{"compound": "Pd5Hg", "space_group": "P3m1", "system": "-1% biaxial strain in the (11-20) plane", "method": "optB88-vdW", "remark": "doubtful", "D(E) averaged from about 0.4 eV below to about 0.4 eV above EF [states/eV per atom]": 1.186}
{"compound": "monoclinic Al₃GaO₈Zn₂", "space_group": "Cm, #8", "system": "-4.5% biaxial strain in the (010) plane", "method": "mBJ", "calculated band gap [eV]": 4.26}
{"compound": "rhombohedral O₆RuSr₂Y", "space_group": "R3̄, #148", "method": "MACE-MPA-0 (machine-learned potential)", "average volume per atom [Å^3/atom]": 14.2}
{"compound": "zincite (OZn)", "system": "+2.4% uniaxial strain along [0001], other dimensions held", "method": "r2SCAN", "calculated band gap [eV]": 1.17, "measured": "unstrained OZn (P63mc): band gap 3.2 eV (bulk)"}
{"compound": "B1 SSr", "method": "PBE+D3", "hole conductivity effective mass (directional harmonic mean) [mₑ]": 0.514}
{"compound": "AlNbO4", "space_group": "Imm2", "system": "+3% biaxial strain in the (001) plane", "method": "GLLB-SC", "CBM effective mass [mₑ]": 1.74}
{"compound": "tetragonal HfN₈Si₅", "space_group": "I4̄, #82", "method": "PET-OMat-S (machine-learned potential)", "average volume per atom [Å^3/atom]": 10.7}
{"compound": "Sc2AsPO8", "space_group": "I-4m2", "method": "optB88-vdW", "remark": "doubtful: it includes the strain energy of another functional's geometry", "E_f [eV per atom]": -2.71}